Simulation summary

1. monoclinic H2V2O5(100) slab (No. 12), 17.9 Å film: GGA-PBEsol net spin moment 0.22 μB per atom
2. IrCo2Ni, (11-20)-oriented slab, about 8 Å thick: HSE06 (remark: doubtful: the run may have ended in a false, metastable or unconverged electronic or spin state) net spin moment 1.38 μB per atom